Relaxed structures from a DFT study of a Ge vacancy near the interface of SiO2 on Ge(001)

They can include metastable forms and reference structures, such as a clean host or a free molecule. Learned potentials proposed many of the starting structures, and made any amorphous part.

A periodic cell (Ge95H4O71Si30, charge -4), relaxed in r2SCAN:
200
Lattice="11.3532 0 0 0 11.3532 0 -0.0758 -0.4005 28.642" pbc="T T T"
O 11.34 5.699 0.379
O 5.657 11.207 0.389
Ge 9.813 10.103 0.713
Ge 6.946 6.861 0.813
Ge 10.279 4.379 0.922
Ge 6.691 1.116 1.098
Ge 1.994 1.839 1.127
Ge 3.64 3.685 1.073
Ge 4.516 10.048 1.097
Ge 1.137 6.784 1.195
Ge 8.427 5.463 2.195
Ge 11.178 8.577 2.215
Ge 0.058 2.737 2.337
Ge 5.667 8.331 2.35
Ge 8.447 11.292 2.336
Ge 5.454 2.735 2.402
Ge 2.856 11.3 2.412
Ge 2.716 5.457 2.47
Ge 9.82 7.015 3.634
Ge 9.911 1.341 3.726
Ge 7.02 4.111 3.711
Ge 1.339 9.85 3.705
Ge 4.197 6.933 3.757
Ge 7.099 9.777 3.77
Ge 4.223 1.276 3.933
Ge 1.329 4.109 3.934
Ge 2.755 8.396 5.129
Ge 8.456 2.724 5.152
Ge 5.62 5.522 5.181
Ge 11.226 5.617 5.173
Ge 8.481 8.361 5.189
Ge 5.672 11.179 5.237
Ge 11.323 11.271 5.176
Ge 2.776 2.692 5.314
Ge 7.063 1.304 6.619
Ge 9.846 4.16 6.594
Ge 1.356 6.984 6.596
Ge 7.025 6.958 6.592
Ge 4.158 9.8 6.6
Ge 9.906 9.815 6.582
Ge 1.345 1.291 6.697
Ge 4.216 4.13 6.677
Ge 8.425 5.547 8.029
Ge 5.587 8.364 7.988
Ge 11.314 8.416 8.03
Ge 8.489 11.231 8.009
Ge 2.856 -0.064 8.088
Ge 5.566 2.622 8.089
Ge -0.008 2.833 8.054
Ge 2.696 5.499 8.058
Ge 9.927 1.326 9.383
Ge 6.997 4.123 9.434
Ge 4.191 6.927 9.407
Ge 9.866 6.974 9.428
Ge 7.021 9.794 9.385
Ge 1.368 9.865 9.439
Ge 4.004 1.484 9.702
Ge 1.559 3.943 9.671
Ge 5.579 -0.124 10.753
Ge 8.464 2.691 10.798
Ge -0.023 5.514 10.756
Ge 2.797 8.396 10.796
Ge 8.427 8.403 10.824
Ge 0.038 0.033 10.871
Ge 5.49 5.431 10.887
Ge 3.858 3.752 11.885
Ge 1.686 1.607 11.988
Ge 9.858 9.932 12.145
Ge 7.027 1.25 12.192
Ge 9.912 4.09 12.21
Ge 6.963 6.939 12.191
Ge 1.371 6.974 12.182
Ge 4.197 9.819 12.248
Ge 5.565 2.704 13.485
Ge 2.831 5.444 13.464
Ge 8.432 5.503 13.542
Ge 11.303 8.514 13.471
Ge 2.699 -0.087 13.582
Ge 0.021 2.639 13.601
Ge 8.419 -0.108 13.68
Ge 5.565 8.357 13.668
Ge 9.933 6.989 14.771
Ge 7.055 4.023 14.947
Ge 4.202 1.269 14.976
Ge 1.33 4.216 14.996
Ge 4.117 6.896 15.025
Ge 9.899 1.281 15.105
Ge 1.382 9.77 15.066
Ge 6.971 9.78 15.105
Ge 3.053 3.012 16.23
Ge 0.397 6.172 16.156
Ge 8.705 8.464 16.227
Ge 5.479 5.278 16.29
Ge 2.247 7.837 16.298
Ge 8.803 3.048 16.374
Ge 5.525 -0.109 16.49
Ge 11.025 10.893 16.457
H 9.858 4.141 16.569
O 4.222 4.181 16.921
O 9.921 9.568 16.87
O 6.65 0.93 17.412
O 8.258 7.653 17.75
O 2.445 2.337 17.8
O 6.428 5.682 17.785
O 10.887 6.09 17.76
H 2.525 8.143 17.775
O 4.589 10.46 17.843
O 8.401 2.705 18.109
O 5.692 8.103 18.145
O 11.29 -0.025 18.203
Si 6.926 7.078 18.419
Si 7.084 1.924 18.596
O 1.313 4.54 18.751
Si 5.16 9.406 18.919
O 5.915 2.963 18.993
Si 2.233 3.265 19.081
Si 0.172 5.603 19.139
O 8.943 10.54 19.355
Si 10.548 10.72 19.494
O 3.578 3.868 19.731
O 6.381 10.014 19.775
O 0.842 6.862 19.926
O 11.078 9.247 19.915
O 7.33 1.113 19.982
O 7.256 7.015 20.043
O 4.051 8.909 19.986
Si 5.109 3.71 20.137
O 10.426 4.909 20.1
Si 7.632 10.903 20.208
O 1.566 2.412 20.299
O 5.609 5.188 20.488
O 10.831 0.357 20.759
Si 0.51 8.181 20.789
Si 6.893 5.881 21.138
O 9.562 2.637 21.203
Si 9.598 4.251 21.302
O 8.094 4.812 21.279
Si 3.413 8.393 21.357
O 1.87 8.87 21.355
O 3.391 6.765 21.472
O 5.189 2.946 21.577
Si 1.62 2.892 21.841
O 1.676 4.539 21.833
O 7.864 10.639 21.788
Si 10.445 1.447 21.869
O 11.07 7.674 22.124
Si 2.684 5.674 22.449
O 0.379 2.155 22.55
O 6.502 6.39 22.646
O 4.205 9.05 22.615
O 2.905 2.405 22.681
O 10.325 4.603 22.718
Si 4.272 3.244 22.875
O 9.667 0.695 23.08
O 3.883 4.806 23.125
Si 8.185 0.071 23.158
O 7.171 1.309 23.396
O 1.793 6.557 23.479
O 4.874 0.119 23.567
Si 0.39 7.384 23.575
Si 4.368 9.981 23.928
O 8.348 5.358 24.132
Si 5.798 1.263 24.24
O 5.065 2.695 24.152
Si 9.929 5.131 24.186
Si 7.076 6.325 24.172
O 0.653 8.814 24.264
O 7.979 10.377 24.371
O 10.719 6.514 24.464
O 7.561 7.81 24.555
O 2.926 10.158 24.618
O 5.513 9.372 24.909
Si 7.117 9.245 25.142
Si 1.652 9.478 25.336
O 10.225 4.099 25.397
O 6.143 5.73 25.377
O 6.102 0.995 25.809
O 8.315 2.411 26.079
O 0.818 10.566 26.199
O 2.231 8.303 26.279
Si 9.217 3.663 26.601
H 9.692 8.027 26.655
O 7.521 9.308 26.708
Si 6.886 2.043 26.778
O 6.023 3.433 26.808
Si 6.545 4.976 26.79
O 8.177 4.894 26.904
Si 8.663 8.532 27.598
Si 0.793 10.846 27.812
O 9.967 3.242 27.949
Si 2.449 8.346 27.884
O 1.649 0.832 28.08
O 5.939 5.729 28.086
O 7.194 1.465 28.228
O 3.946 8.819 28.228
H 3.907 3.628 28.27
O 10.701 -0.359 28.503
O 2.072 6.905 28.458
O 8.047 7.333 28.455
O 1.445 9.496 28.478

A periodic cell (Ge95H4O71Si30, charge -3, net moment 1 μB), relaxed in r2SCAN:
200
Lattice="11.3532 0 0 0 11.3532 0 -0.0758 -0.4005 28.642" pbc="T T T"
O 11.343 5.697 0.376
O 5.65 11.216 0.384
Ge 9.815 10.107 0.694
Ge 6.947 6.863 0.81
Ge 10.279 4.379 0.912
Ge 6.691 1.119 1.089
Ge 1.995 1.841 1.121
Ge 3.641 3.688 1.069
Ge 4.513 10.051 1.084
Ge 1.137 6.786 1.187
Ge 8.429 5.463 2.186
Ge 11.174 8.578 2.199
Ge 0.056 2.739 2.329
Ge 5.665 8.336 2.338
Ge 8.443 11.289 2.321
Ge 5.455 2.735 2.396
Ge 2.855 11.299 2.403
Ge 2.714 5.461 2.466
Ge 9.816 7.02 3.623
Ge 9.903 1.339 3.71
Ge 7.02 4.115 3.698
Ge 4.197 6.942 3.744
Ge 1.332 9.848 3.689
Ge 7.097 9.778 3.759
Ge 4.22 1.276 3.922
Ge 1.325 4.112 3.924
Ge 8.452 2.725 5.139
Ge 2.751 8.402 5.118
Ge 5.628 5.537 5.161
Ge 11.222 5.621 5.16
Ge 8.478 8.364 5.18
Ge 5.669 11.181 5.227
Ge 11.309 11.263 5.155
Ge 2.774 2.694 5.3
Ge 7.065 1.298 6.608
Ge 4.223 4.144 6.641
Ge 9.836 4.169 6.577
Ge 1.346 6.992 6.581
Ge 7.027 6.965 6.586
Ge 4.163 9.799 6.59
Ge 9.898 9.813 6.576
Ge 1.332 1.284 6.661
Ge 11.319 2.806 8.019
Ge 2.721 5.52 8.027
Ge 8.424 5.55 8.026
Ge 5.584 8.366 7.991
Ge 11.313 8.418 8.028
Ge 8.486 11.234 8.011
Ge 2.821 -0.078 8.063
Ge 5.585 2.66 8.06
Ge 9.925 1.318 9.39
Ge 7.002 4.135 9.44
Ge 4.198 6.927 9.414
Ge 9.874 6.968 9.42
Ge 7.003 9.813 9.381
Ge 1.358 9.863 9.446
Ge 4.017 1.479 9.608
Ge 1.548 3.948 9.565
Ge 5.56 -0.104 10.802
Ge 8.465 2.691 10.796
Ge -0.005 5.494 10.783
Ge 2.797 8.396 10.793
Ge 8.424 8.406 10.838
Ge 0.037 0.032 10.884
Ge 5.494 5.432 10.899
Ge 3.887 3.747 11.911
Ge 1.683 1.588 12.017
Ge 9.86 9.926 12.149
Ge 7.036 1.261 12.206
Ge 9.917 4.074 12.218
Ge 6.967 6.938 12.196
Ge 1.39 6.965 12.187
Ge 4.18 9.812 12.263
Ge 5.58 2.704 13.518
Ge 2.843 5.438 13.48
Ge 11.306 8.504 13.481
Ge 2.694 -0.097 13.612
Ge 0.02 2.629 13.622
Ge 8.439 5.502 13.55
Ge 8.422 -0.118 13.694
Ge 5.571 8.358 13.678
Ge 9.935 6.984 14.778
Ge 4.205 1.266 14.991
Ge 7.068 4.027 14.966
Ge 1.335 4.21 15.003
Ge 4.124 6.895 15.035
Ge 9.896 1.276 15.12
Ge 1.377 9.76 15.085
Ge 6.971 9.778 15.117
Ge 3.055 3.008 16.245
Ge 0.398 6.168 16.164
Ge 8.705 8.457 16.237
Ge 5.485 5.281 16.303
Ge 2.252 7.83 16.311
Ge 8.811 3.047 16.394
Ge 5.53 -0.108 16.507
Ge 11.021 10.891 16.474
H 9.873 4.133 16.58
O 4.226 4.181 16.918
O 9.921 9.562 16.87
O 6.656 0.94 17.408
O 2.446 2.334 17.806
O 6.428 5.684 17.791
O 10.887 6.075 17.756
O 8.266 7.639 17.751
H 2.538 8.133 17.785
O 4.591 10.46 17.847
O 8.404 2.704 18.12
O 5.705 8.112 18.135
O 11.283 -0.022 18.209
Si 6.929 7.08 18.428
Si 7.083 1.925 18.606
O 1.319 4.54 18.743
Si 5.163 9.404 18.925
O 5.914 2.965 18.994
Si 2.232 3.264 19.09
Si 0.174 5.596 19.143
O 8.941 10.541 19.36
Si 10.546 10.722 19.507
O 3.58 3.865 19.731
O 6.38 10.015 19.78
O 0.838 6.863 19.916
O 11.079 9.247 19.91
O 7.325 1.11 19.987
O 7.254 7.021 20.047
O 4.052 8.896 19.98
Si 5.11 3.711 20.143
O 10.429 4.895 20.097
Si 7.632 10.902 20.219
O 1.56 2.414 20.303
O 5.611 5.191 20.481
O 10.83 0.358 20.768
Si 0.51 8.18 20.786
Si 6.892 5.881 21.14
O 9.557 2.634 21.212
Si 9.597 4.249 21.305
O 8.096 4.815 21.273
O 1.87 8.87 21.348
Si 3.412 8.39 21.358
O 3.389 6.763 21.475
O 5.192 2.953 21.584
Si 1.618 2.893 21.847
O 1.676 4.54 21.834
O 7.865 10.638 21.797
Si 10.444 1.447 21.88
O 11.069 7.673 22.12
Si 2.681 5.675 22.455
O 0.378 2.158 22.557
O 6.497 6.387 22.647
O 4.204 9.055 22.61
O 2.906 2.406 22.681
O 10.325 4.608 22.717
Si 4.272 3.247 22.881
O 9.668 0.693 23.09
O 3.881 4.808 23.132
Si 8.185 0.07 23.169
O 7.171 1.308 23.404
O 1.788 6.559 23.481
O 4.872 0.12 23.572
Si 0.385 7.386 23.573
Si 4.365 9.981 23.927
O 8.343 5.352 24.132
Si 5.796 1.263 24.244
O 5.064 2.696 24.158
Si 9.927 5.134 24.185
Si 7.074 6.321 24.171
O 0.645 8.819 24.26
O 7.977 10.376 24.382
O 10.711 6.52 24.463
O 7.559 7.807 24.553
O 2.923 10.156 24.618
O 5.508 9.368 24.909
Si 7.112 9.24 25.141
Si 1.647 9.479 25.331
O 10.226 4.105 25.399
O 6.141 5.728 25.378
O 6.098 0.998 25.816
O 8.311 2.418 26.078
O 0.816 10.567 26.201
O 2.221 8.302 26.277
Si 9.215 3.669 26.597
H 9.685 8.004 26.646
O 7.511 9.29 26.712
Si 6.885 2.047 26.778
O 6.022 3.437 26.823
Si 6.545 4.978 26.79
O 8.176 4.9 26.91
Si 8.664 8.522 27.588
Si 0.798 10.849 27.81
O 9.963 3.242 27.947
Si 2.448 8.349 27.878
O 1.656 0.834 28.08
O 5.942 5.742 28.085
O 7.202 1.469 28.229
O 3.946 8.822 28.219
H 3.91 3.637 28.27
O 10.711 -0.348 28.516
O 2.08 6.909 28.462
O 8.067 7.343 28.488
O 1.447 9.499 28.482

A periodic cell (Ge95H4O71Si30, charge -3, net moment 1 μB), relaxed in r2SCAN:
200
Lattice="11.3532 0 0 0 11.3532 0 -0.0758 -0.4005 28.642" pbc="T T T"
O 11.331 5.712 0.368
O 5.645 11.224 0.381
Ge 9.807 10.113 0.704
Ge 6.941 6.868 0.807
Ge 10.274 4.389 0.909
Ge 6.686 1.127 1.088
Ge 1.983 1.849 1.131
Ge 3.628 3.693 1.077
Ge 4.507 10.059 1.078
Ge 1.13 6.794 1.184
Ge 8.421 5.469 2.184
Ge 11.17 8.586 2.205
Ge 0.052 2.758 2.338
Ge 5.654 8.341 2.334
Ge 8.438 11.302 2.326
Ge 5.454 2.744 2.397
Ge 2.848 11.3 2.404
Ge 2.697 5.464 2.472
Ge 9.811 7.022 3.617
Ge 9.898 1.353 3.714
Ge 7.015 4.125 3.706
Ge 4.185 6.946 3.744
Ge 1.326 9.858 3.7
Ge 7.09 9.783 3.751
Ge 4.216 1.281 3.914
Ge 1.317 4.122 3.944
Ge 8.474 2.759 5.15
Ge 2.719 8.378 5.124
Ge 11.319 -0.058 5.167
Ge 5.597 5.527 5.17
Ge 11.204 5.634 5.173
Ge 8.472 8.369 5.17
Ge 5.663 11.188 5.216
Ge 2.777 2.689 5.307
Ge 7.08 1.302 6.581
Ge 9.904 4.129 6.622
Ge 1.382 6.928 6.619
Ge 7.011 6.969 6.564
Ge 4.16 9.781 6.56
Ge 9.893 9.829 6.554
Ge 1.278 1.37 6.703
Ge 4.141 4.197 6.676
Ge 8.51 -0.092 8.004
Ge 5.61 2.714 7.982
Ge 8.443 5.558 7.974
Ge 5.557 8.343 7.982
Ge 11.301 8.398 7.975
Ge 2.758 11.238 7.978
Ge 0.229 3.092 8.225
Ge 2.439 5.26 8.216
Ge 9.989 1.428 9.264
Ge 4.087 6.865 9.29
Ge 7.013 9.802 9.329
Ge 4.139 1.334 9.414
Ge 7.04 4.134 9.406
Ge 9.91 6.929 9.404
Ge 1.352 9.823 9.415
Ge 2.571 2.887 10.615
Ge 0.132 5.363 10.589
Ge 5.598 -0.141 10.786
Ge 11.286 -0.026 10.767
Ge 8.507 2.692 10.759
Ge 5.559 5.541 10.774
Ge 2.797 8.359 10.759
Ge 8.433 8.395 10.782
Ge 4.161 4.037 12.133
Ge 9.955 4.124 12.135
Ge 1.342 6.933 12.105
Ge 9.836 9.896 12.137
Ge 1.419 1.338 12.193
Ge 7.06 1.272 12.154
Ge 6.994 6.964 12.188
Ge 4.178 9.787 12.211
Ge 11.307 8.489 13.447
Ge 2.805 5.528 13.527
Ge 8.465 5.509 13.511
Ge 2.742 -0.162 13.643
Ge 5.656 2.663 13.565
Ge 8.413 -0.115 13.67
Ge 11.298 2.679 13.651
Ge 5.572 8.37 13.666
Ge 9.93 6.996 14.767
Ge 4.194 1.276 14.997
Ge 7.097 4.072 14.969
Ge 1.34 4.212 15.011
Ge 9.867 1.27 15.125
Ge 4.131 6.935 15.063
Ge 1.346 9.747 15.077
Ge 6.975 9.787 15.108
Ge 0.382 6.173 16.162
Ge 8.704 8.463 16.235
Ge 3.053 3.017 16.255
Ge 5.488 5.299 16.307
Ge 2.235 7.841 16.32
Ge 8.812 3.057 16.396
Ge 5.533 -0.106 16.502
Ge 11.017 10.901 16.479
H 9.899 4.117 16.586
O 4.239 4.181 16.907
O 9.926 9.562 16.869
O 6.638 0.968 17.395
O 8.263 7.648 17.75
O 2.449 2.344 17.814
O 6.431 5.69 17.797
O 10.875 6.073 17.752
H 2.514 8.159 17.791
O 4.589 10.463 17.835
O 8.396 2.713 18.116
O 5.702 8.117 18.132
O 11.284 -0.016 18.212
Si 6.928 7.09 18.433
Si 7.07 1.941 18.604
O 1.307 4.544 18.74
Si 5.159 9.409 18.921
O 5.909 2.987 18.994
Si 2.23 3.278 19.096
Si 0.162 5.601 19.142
O 8.934 10.564 19.348
Si 10.54 10.733 19.51
O 3.578 3.898 19.717
O 6.378 10.023 19.769
O 0.823 6.875 19.906
O 11.06 9.255 19.917
O 7.308 1.12 19.979
O 4.045 8.904 19.972
Si 5.102 3.733 20.144
O 10.418 4.901 20.095
O 7.253 7.035 20.05
Si 7.626 10.914 20.213
O 1.571 2.424 20.311
O 5.606 5.21 20.487
O 10.825 0.373 20.765
Si 0.5 8.188 20.786
Si 6.888 5.897 21.148
O 9.547 2.644 21.214
Si 9.589 4.259 21.309
O 8.088 4.827 21.273
O 1.863 8.882 21.335
Si 3.405 8.403 21.354
O 3.38 6.775 21.473
O 5.173 2.964 21.577
O 1.674 4.553 21.833
O 7.864 10.649 21.788
Si 10.436 1.459 21.882
Si 1.615 2.906 21.855
O 11.067 7.677 22.12
Si 2.678 5.688 22.458
O 0.369 2.171 22.555
O 4.199 9.071 22.601
O 2.897 2.42 22.696
O 10.322 4.62 22.716
O 6.494 6.405 22.651
Si 4.266 3.259 22.886
O 9.663 0.699 23.088
O 3.878 4.822 23.132
Si 8.179 0.077 23.165
O 7.164 1.314 23.393
O 1.785 6.572 23.483
O 4.863 0.132 23.567
Si 0.38 7.397 23.578
Si 4.358 9.993 23.924
O 8.339 5.364 24.125
Si 5.793 1.271 24.241
O 5.067 2.707 24.154
Si 9.922 5.143 24.187
Si 7.069 6.332 24.179
O 0.638 8.832 24.257
O 7.97 10.38 24.371
O 10.707 6.528 24.465
O 7.554 7.816 24.564
O 2.915 10.163 24.611
O 5.503 9.378 24.901
Si 7.105 9.252 25.145
Si 1.639 9.491 25.332
O 10.22 4.108 25.393
O 6.135 5.731 25.378
O 6.097 1 25.809
O 8.309 2.419 26.072
O 0.813 10.582 26.199
O 2.211 8.309 26.273
Si 9.211 3.67 26.596
H 9.681 8.037 26.648
O 7.506 9.317 26.712
Si 6.883 2.049 26.775
O 6.017 3.437 26.812
Si 6.539 4.979 26.791
O 8.171 4.9 26.902
Si 8.654 8.54 27.592
Si 0.788 10.858 27.812
O 9.963 3.246 27.942
Si 2.441 8.357 27.875
O 1.643 0.844 28.087
O 5.933 5.735 28.087
O 7.2 1.471 28.224
O 3.939 8.837 28.208
H 3.896 3.638 28.276
O 10.697 -0.346 28.508
O 2.079 6.917 28.461
O 8.043 7.343 28.457
O 1.438 9.506 28.476

A periodic cell (Ge95H4O71Si30, charge -2), relaxed in r2SCAN:
200
Lattice="11.3532 0 0 0 11.3532 0 -0.0758 -0.4005 28.642" pbc="T T T"
O 11.346 5.694 0.373
O 5.644 11.22 0.378
Ge 9.82 10.11 0.675
Ge 6.943 6.863 0.808
Ge 10.279 4.378 0.903
Ge 6.692 1.119 1.076
Ge 1.998 1.843 1.116
Ge 3.644 3.69 1.065
Ge 4.511 10.051 1.071
Ge 1.139 6.786 1.175
Ge 8.432 5.464 2.178
Ge 11.173 8.576 2.184
Ge 0.055 2.738 2.321
Ge 5.662 8.338 2.33
Ge 8.441 11.283 2.306
Ge 5.457 2.734 2.389
Ge 2.854 11.297 2.396
Ge 2.714 5.464 2.459
Ge 9.814 7.024 3.61
Ge 9.897 1.335 3.695
Ge 7.023 4.118 3.685
Ge 4.196 6.948 3.735
Ge 1.328 9.845 3.674
Ge 7.096 9.777 3.746
Ge 4.219 1.276 3.912
Ge 1.324 4.113 3.912
Ge 8.449 2.724 5.13
Ge 5.636 5.546 5.144
Ge 11.22 5.622 5.148
Ge 2.749 8.405 5.112
Ge 11.299 11.254 5.135
Ge 8.477 8.365 5.173
Ge 5.668 11.182 5.217
Ge 2.773 2.696 5.29
Ge 1.323 1.274 6.631
Ge 7.066 1.292 6.598
Ge 4.231 4.153 6.612
Ge 9.831 4.175 6.562
Ge 1.338 6.997 6.569
Ge 7.031 6.968 6.578
Ge 4.171 9.798 6.582
Ge 9.894 9.811 6.568
Ge 2.799 -0.087 8.048
Ge 5.595 2.684 8.045
Ge 11.301 2.78 7.995
Ge 2.743 5.535 8.007
Ge 8.426 5.548 8.024
Ge 5.584 8.366 7.992
Ge 11.313 8.418 8.027
Ge 8.485 11.234 8.012
Ge 9.922 1.311 9.395
Ge 7.005 4.142 9.443
Ge 4.205 6.929 9.418
Ge 9.88 6.962 9.411
Ge 6.991 9.825 9.375
Ge 1.352 9.86 9.45
Ge 4.015 1.484 9.546
Ge 1.535 3.956 9.482
Ge 5.541 -0.086 10.832
Ge 8.466 2.692 10.797
Ge 0.012 5.475 10.807
Ge 2.797 8.395 10.793
Ge 0.035 0.027 10.894
Ge 5.498 5.434 10.909
Ge 8.421 8.408 10.852
Ge 3.904 3.744 11.921
Ge 1.679 1.576 12.029
Ge 7.039 1.268 12.212
Ge 9.921 4.062 12.223
Ge 6.968 6.939 12.201
Ge 1.403 6.959 12.189
Ge 9.859 9.922 12.153
Ge 4.168 9.811 12.27
Ge 5.588 2.704 13.544
Ge 2.852 5.434 13.497
Ge 11.305 8.496 13.493
Ge 2.689 -0.101 13.633
Ge 0.019 2.621 13.64
Ge 8.443 5.5 13.559
Ge 8.422 -0.123 13.707
Ge 5.574 8.361 13.689
Ge 9.936 6.978 14.785
Ge 4.205 1.261 15.001
Ge 7.079 4.028 14.98
Ge 1.339 4.205 15.009
Ge 4.13 6.896 15.045
Ge 9.892 1.273 15.133
Ge 1.375 9.752 15.098
Ge 6.972 9.778 15.126
Ge 0.398 6.165 16.175
Ge 8.705 8.45 16.249
Ge 3.057 3.003 16.261
Ge 5.493 5.282 16.315
Ge 2.258 7.827 16.324
Ge 8.816 3.046 16.415
Ge 5.532 -0.109 16.522
Ge 11.021 10.889 16.489
H 9.882 4.127 16.598
O 4.23 4.182 16.911
O 9.921 9.557 16.869
O 6.653 0.952 17.404
O 2.448 2.331 17.815
O 6.436 5.68 17.796
O 10.884 6.064 17.755
O 8.272 7.632 17.756
H 2.55 8.128 17.795
O 4.594 10.453 17.848
O 8.404 2.699 18.131
O 5.711 8.108 18.132
O 11.287 -0.022 18.214
Si 6.932 7.078 18.439
Si 7.076 1.927 18.618
O 1.307 4.529 18.741
Si 5.168 9.397 18.931
O 5.911 2.972 18.995
Si 2.231 3.263 19.102
Si 0.168 5.59 19.15
O 8.943 10.557 19.359
Si 10.549 10.725 19.518
O 3.58 3.882 19.718
O 6.39 10.007 19.776
O 0.834 6.863 19.908
O 11.075 9.244 19.906
O 7.31 1.106 19.993
O 4.055 8.889 19.979
Si 5.104 3.719 20.147
O 10.419 4.896 20.099
O 7.259 7.02 20.054
Si 7.633 10.901 20.225
O 1.573 2.41 20.317
O 5.609 5.198 20.48
O 10.839 0.359 20.774
Si 0.509 8.179 20.784
Si 6.891 5.879 21.147
O 9.558 2.63 21.215
Si 9.593 4.245 21.311
O 8.09 4.808 21.276
O 1.869 8.872 21.338
Si 3.41 8.391 21.359
O 3.386 6.765 21.478
O 5.179 2.957 21.583
O 1.678 4.542 21.837
O 7.868 10.636 21.8
Si 10.447 1.447 21.888
Si 1.621 2.894 21.861
O 11.069 7.671 22.116
Si 2.681 5.678 22.462
O 0.377 2.161 22.566
O 4.2 9.062 22.608
O 2.905 2.41 22.701
O 10.323 4.608 22.719
O 6.495 6.386 22.65
Si 4.271 3.252 22.89
O 9.671 0.688 23.094
O 3.882 4.814 23.139
Si 8.188 0.068 23.173
O 7.175 1.306 23.404
O 1.785 6.563 23.485
O 4.871 0.126 23.571
Si 0.382 7.389 23.572
Si 4.362 9.988 23.925
O 8.34 5.35 24.138
Si 5.798 1.266 24.242
O 5.076 2.703 24.159
Si 9.925 5.138 24.186
Si 7.071 6.32 24.174
O 0.64 8.824 24.256
O 7.978 10.374 24.385
O 10.705 6.527 24.462
O 7.555 7.806 24.556
O 2.92 10.164 24.617
O 5.504 9.373 24.907
Si 7.106 9.24 25.138
Si 1.643 9.485 25.323
O 10.228 4.114 25.404
O 6.138 5.727 25.382
O 6.098 0.999 25.816
O 8.308 2.426 26.074
O 0.812 10.569 26.201
O 2.216 8.306 26.271
Si 9.213 3.675 26.595
H 9.673 7.976 26.641
O 7.506 9.286 26.712
Si 6.884 2.049 26.774
O 6.02 3.439 26.834
Si 6.543 4.979 26.79
O 8.175 4.905 26.92
Si 8.661 8.516 27.577
Si 0.803 10.851 27.807
O 9.958 3.238 27.947
Si 2.447 8.35 27.868
O 1.665 0.836 28.079
O 5.941 5.749 28.086
O 7.21 1.469 28.226
O 3.947 8.819 28.213
H 3.914 3.641 28.267
O 10.724 -0.338 28.529
O 2.082 6.909 28.456
O 8.068 7.365 28.52
O 1.452 9.501 28.481
